Task: estimate the DFT (PBEsol) result for Au2HgSiTe4 (I-42m, No. 121).
Answer: lowest optical phonon at the zone centre (negative if imaginary) 17.39 cm⁻¹

Task: estimate the r2SCAN+rVV10 result for hexagonal MoTe2 (+1% uniaxial deformation along [11-20]).
Answer: lowest optical phonon at the zone centre (negative if imaginary) 23.25 cm⁻¹

Task: estimate the MACE-MPA-0 (machine-learned potential) result for hexagonal close-packed Al.
Answer: lowest optical phonon at the zone centre (negative if imaginary) 125.5 cm⁻¹

Task: estimate the PET-OMat-S (machine-learned potential) result for an isolated sheet of AgGaSSe.
Answer: lowest optical phonon at the zone centre (negative if imaginary) 26.90 cm⁻¹

Task: estimate the PET-OMat-S (machine-learned potential) result for YAg2P2 (I4/mmm, No. 139) (lattice parameters set to YNi2P2 values).
Answer: lowest optical phonon at the zone centre (negative if imaginary) 55.52 cm⁻¹

Task: estimate the DFT (LDA) result for TaTe2 (R-3m, No. 166) (+3% [11-20] uniaxial strain, lateral dimensions fixed).
Answer: lowest optical phonon at the zone centre (negative if imaginary) 110.5 cm⁻¹

Q: What does SevenNet-0+D3(BJ) (machine-learned potential) give for InGaSSe (P-6m2, No. 187) (-2% uniaxial deformation along [0001])?
A: The lowest optical phonon at the zone centre (negative if imaginary) is 20.78 cm⁻¹.

Q: What does DFT (PBEsol) give for NiCu2Al (F-43m, No. 216) (at a pressure of 3 GPa)?
A: The lowest optical phonon at the zone centre (negative if imaginary) is 181.1 cm⁻¹.

Task: estimate the SevenNet-0 (machine-learned potential) result for Ca2BiTaO6 (Pmm2, No. 25).
Answer: lowest optical phonon at the zone centre (negative if imaginary) -146.6 cm⁻¹

Q: What does DFT (PBEsol) give for 3C-SiC (F-43m, No. 216) ((111) biaxial strain, ε = +3%)?
A: The lowest optical phonon at the zone centre (negative if imaginary) is 726.8 cm⁻¹, the mean electronic relative permittivity is 7.224, the long-wavelength refractive index (mean over directions) is 2.688 and the birefringence (extraordinary less ordinary index) is -0.054.
In experiments on unstrained SiC (3C, F-43m), the electronic permittivity is 6.38 (298 K). In experiments on unstrained SiC (beta, F-43m), the refractive index is 2.66 (at 568 nm). In experiments on unstrained SiC (α (4H or 6H)), the size of the birefringence is 0.043 (single crystal, at 589 nm).

Q: What does DFT (PBEsol) give for YAl2Si2 (P-3m1, No. 164) (at a pressure of 8 GPa)?
A: The lowest optical phonon at the zone centre (negative if imaginary) is 167.9 cm⁻¹.

Task: estimate the MACE-MPA-0 (machine-learned potential) result for LiLaSn2O6 (Pmm2, No. 25).
Answer: lowest optical phonon at the zone centre (negative if imaginary) -29.98 cm⁻¹

Task: estimate the DFT (PBEsol) result for GeSi2 (C2/m, No. 12) (+1.2% uniaxial deformation along [100]).
Answer: lowest optical phonon at the zone centre (negative if imaginary) 97.82 cm⁻¹

Task: estimate the DFT (PBEsol) result for HfNbN2 (P-6m2, No. 187) (at a pressure of 15 GPa).
Answer: lowest optical phonon at the zone centre (negative if imaginary) 160.6 cm⁻¹

Task: estimate the MACE-MPA-0 (machine-learned potential) result for YSc4GaN6 (P4mm, No. 99).
Answer: lowest optical phonon at the zone centre (negative if imaginary) -197.5 cm⁻¹

Q: What does PET-OMAD-S (machine-learned potential) give for TiPtSi2 (Pm)?
A: The lowest optical phonon at the zone centre (negative if imaginary) is 57.12 cm⁻¹.

Task: estimate the DFT (PBEsol) result for ScInGaN3 (P3m1).
Answer: lowest optical phonon at the zone centre (negative if imaginary) 110.2 cm⁻¹, mean electronic relative permittivity 9.458 and long-wavelength refractive index (mean over directions) 3.075

Task: estimate the PET-OMat-S (machine-learned potential) result for InGa4AlN6 (Cm, No. 8).
Answer: lowest optical phonon at the zone centre (negative if imaginary) 93.95 cm⁻¹

Task: estimate the DFT (PBEsol) result for InAlN2 (P3m1, No. 156) ((11-20) biaxial strain, ε = -2%).
Answer: lowest optical phonon at the zone centre (negative if imaginary) 138.7 cm⁻¹

Q: What does DFT (PBE) give for LiPd2Zn (Fm-3m, No. 225) (remark: doubtful: differences from other cells or methods may come from unequal k-meshes, smearings or other settings)?
A: The lowest optical phonon at the zone centre (negative if imaginary) is 145.5 cm⁻¹.

Q: What does SevenNet-0 (machine-learned potential) give for Ru4GeSi3 (R3, No. 146)?
A: The lowest optical phonon at the zone centre (negative if imaginary) is 75.54 cm⁻¹.

Q: What does EAM (force field) give for Fe4Co5Pt (Cmmm)?
A: The lowest optical phonon at the zone centre (negative if imaginary) is 24.12 cm⁻¹.

Task: estimate the PBEsol+D3(BJ) result for zinc-blende ZnO (+2% (111) biaxial strain, out-of-plane dimension fixed).
Answer: lowest optical phonon at the zone centre (negative if imaginary) 392.7 cm⁻¹

Task: estimate the DFT (PBE) result for In2GaAlN4 (P3m1, No. 156) (at a pressure of 3 GPa).
Answer: lowest optical phonon at the zone centre (negative if imaginary) 66.90 cm⁻¹